compound	symmetry	case	method	result
Al₂PtZn	P-3m1	-	SCAN	average DOS within approximately ±0.2 eV of the Fermi level 0.422 states/eV per atom; mean carrier speed at the Fermi energy 8.688 10⁵ m/s
ordered Ge₀.₅Si₀.₅O₂	P-42₁m	[001] axis strained uniaxially by +0.5%	LAK	volume per atom 9 Å³/atom
ordered Sn₀.₂Si₀.₃Ge₀.₅	Imm2	ε = +3% along [010], all other strain components zero	vdW-DF-cx	elastic strain energy 8.251 meV per atom; σ_uniaxial (tensile > 0) 3.410 GPa
AlAs₃GaIn	P3m1	-	HSE	computed Eg 1.0 eV